Calculated properties

Crystal	Symmetry	System	Functional	Remark	Result	measured
LaCoNiB2	No. 119	-	HSE	-	wavenumber of the lowest-lying optical phonon at the Brillouin zone centre (negative if imaginary) 120.0 cm^-1	-
Pd3Si2	No. 166	+2.4% biaxial strain in the (0001) plane	r²SCAN	without LO-TO splitting	maximum zone-center phonon frequency (no LO-TO splitting) 371 cm^-1	-
TiMo4AlC2	No. 187	-	TM	-	calculated E_g 0.00 eV	-
PbCd5S6	No. 146	-	HSE	-	wavenumber of the lowest-lying optical phonon at the Brillouin zone centre (negative if imaginary) 37.74 cm^-1	-
LaCuO3	No. 40	-	GGA-PBEsol	-	transverse elastic wave velocity in the polycrystal 2.981 km/s; θ_D from elastic constants 415.6 K	-
Ba4NaCuO6	C2/m	-	HSE	-	cell volume per atom 17.6 Å3/atom	-
PtNiCuAl3	No. 156	-1.2% uniaxial strain along [1-100]	r²SCAN+rVV10	-	cell volume per atom 12.9 Å3/atom	-
NaBaScWO6	No. 216	-	r²SCAN	doubtful	harmonic mean of the directional hole effective masses 1.560 m0	-
CsCl-type potassium hydride	No. 221	+2.4% biaxial strain in the (001) plane	DFT-LDA	-	calculated E_g 1.83 eV	-
Sr2CaMg6N6	No. 162	-	PET-OMAD-S (machine-learned potential)	-	enthalpy of formation -0.84 eV per atom	-
ZrSiO4	I41/amd	-	r²SCAN	-	orientation-averaged phonon thermal conductivity at 300 K 22.48 W m-1 K-1; κ_L perpendicular to c at 300 K 21.33 W m-1 K-1; lattice thermal conductivity in the c direction at 300 K 24.75 W m-1 K-1; average lattice thermal conductivity of the isotopically pure crystal at 300 K 22.94 W m-1 K-1	thermal conductivity = 5.1 W/(m K) (zircon, 298 K), thermal conductivity = 0.0401 W/(cm K) (zircon, single crystal, in the basal plane, 318.7 K, natural crystal with some impurity), thermal conductivity = 4.8 W/(m K) (zircon, along c, 298 K)
barium monoferrite (BaFe2S4)	-	-	SevenNet-l3i5 (machine-learned potential)	-	enthalpy of formation -0.90 eV per atom	-